DFT (PBEsol) gives MgAl2Se4 (I-42m) an average electron effective mass of 0.18 m_0. r2SCAN meta-GGA gives Cs$_2$SrSn$_2$SeS$_3$ (No. 8) an average electron effective mass of 0.42 m_0. DFT (PBEsol) predicts that SrAg$_2$S$_2$ (No. 164) has an average electron effective mass of 0.14 m_0. r2SCAN meta-GGA gives B$_5$N$_2$P$_2$As (No. 8) an average electron effective mass of 0.34 m_0. HISS predicts that In$_4$AlP$_2$Sb$_3$ (No. 160) has an average electron effective mass of 0.07 m_0. r2SCAN meta-GGA predicts that Na$_2$InSbI$_6$ (No. 146) (remark: doubtful) has an average electron effective mass of 0.71 m_0. DFT (PBEsol) predicts that SnSi3O8 (P-4) has an average electron effective mass of 0.77 m_0. DFT (PBEsol) predicts that KAlTe$_2$ (No. 122) has an average electron effective mass of 0.23 m_0. optB88-vdW predicts that HfPt$_2$S$_6$ (No. 12) (remark: doubtful) has an average electron effective mass of 0.81 m_0. M06-SX gives CsRbNa$_2$S$_2$ (No. 99) an average electron effective mass of 0.28 m_0. DFT (PBEsol) predicts that NaAg$_4$I$_5$ (No. 139) has an average electron effective mass of 0.44 m_0. DFT-LDA gives SnPbGe$_2$Si$_8$ (No. 1) (remark: doubtful: the gap is so narrow that the bands may be inverted) an average electron effective mass of 0.24 m_0. revTPSS gives FeSeS (Pmn21) (remark: doubtful) an average electron effective mass of 1.54 m_0. TASK predicts that CdHgZnSe$_3$ (No. 9) has an average electron effective mass of 0.11 m_0. r2SCAN meta-GGA predicts that Rb$_2$GeClBr$_3$ (No. 71) has an average electron effective mass of 0.18 m_0. rVV10 gives LaY$_3$TeSe$_3$At$_4$ (No. 8) (remark: doubtful) an average electron effective mass of 1.28 m_0. HSE06 hybrid DFT predicts that BeZn$_5$S$_6$ (No. 156) has an average electron effective mass of 0.22 m_0. HSE06 hybrid DFT gives Sr$_2$CaO$_2$ClBr (No. 107) an average electron effective mass of 0.34 m_0. r2SCAN meta-GGA predicts that ZnAgGaTe$_3$ (No. 8) has an average electron effective mass of 0.08 m_0. TASK predicts that RbRhTe2 (P-3m1) has an average electron effective mass of 0.34 m_0. HISS gives BaAs$_2$Bi (No. 12) an average electron effective mass of 0.30 m_0. HLE17 gives RbCaAt$_3$ (No. 194) an average electron effective mass of 1.07 m_0. r2SCAN+rVV10 predicts that BaTiTa$_2$O$_8$ (No. 164) has an average electron effective mass of 1.41 m_0. DFT-LDA gives LuYO$_3$ (No. 11) an average electron effective mass of 0.55 m_0. r2SCAN+rVV10 gives Sr$_4$SnSi$_2$GeO$_{12}$ (No. 1) an average electron effective mass of 0.59 m_0. LDA (VWN) gives SnBiO2Br (I4mm) an average electron effective mass of 0.27 m_0. PBEsol+U predicts that MgCd$_2$HgSe$_4$ (No. 25) has an average electron effective mass of 0.06 m_0. r2SCAN meta-GGA gives CaPdH6 (R-3m) an average electron effective mass of 0.36 m_0. r2SCAN meta-GGA gives Rb$_2$TlInO$_4$ (No. 10) an average electron effective mass of 0.31 m_0. r2SCAN meta-GGA gives Sr$_2$CaB$_2$O$_6$ (No. 12) an average electron effective mass of 0.60 m_0. r2SCAN meta-GGA predicts that MgHgCd2Te4 (Cm) has an average electron effective mass of 0.09 m_0. AK13 gives CsCd$_4$P$_3$ (No. 123) an average electron effective mass of 0.30 m_0.